First-principles data

compound  system  theory  remark  NQCC C_Q for ¹⁷O [MHz]
reduced-density amorphous InGaZnO4 (ρ = 4.75 g cm⁻³)  O atom (bonded to 1 In, 1 Ga and 1 Zn; 3.45 Å from the defect) at an O vacancy (charge 0; the missing O was bonded to 1 In, 1 Ga and 2 Zn; nearest metals Zn at 2.1 Å, Ga at 2.2 Å, In at 2.3 Å, Zn at 2.4 Å and Zn at 3.0 Å)  LAK on r²SCAN geometries  such values missed their lab check; a learned potential made the glass  2.72